First-principles data

According to r2SCAN meta-GGA, Sn interstitial in a-Ni60Nb40 (relaxed from the largest voids, mean over sites) (remark: a learned potential made the glass) has an electrons lost by Sn at its resting site (Bader analysis) of -0.19 e, a V_Bader(Sn) at the energy minimum of 18.0 Å³, a Sn magmom, relaxed site of 0 μ_B and a nearest-neighbor distance of Sn in the relaxed structure of 2.49 Å. At the r2SCAN meta-GGA level, Sn on In's site next to Zn on Ga's site in CuAu-I ordered InGaAs2 (P-4m2) (In and Ga in alternate (001) planes (the real alloy is mostly random), charge 0, atom: Sn with 4 As at 2.60 to 2.63 Å, part of the defect) shows a Sn Bader charge q (ground state) of 0.80 e. According to r2SCAN meta-GGA, an extra Sn atom in amorphous Ta3N5 (charge +4, mean over cells' lowest sites) (remark: a learned potential made the glass) has a Bader partial charge of tin of 2.19 e and a spin moment of the whole cell (N↑ − N↓) of 0.0 μ_B. According to r2SCAN meta-GGA, Sn interstitial in a-La2O3 (charge 0, mean over cells' lowest sites) (remark: a learned potential made the glass) has a Bader partial charge of tin of 0.20 e and a spin moment of the whole cell (N↑ − N↓) of 0.0 μ_B.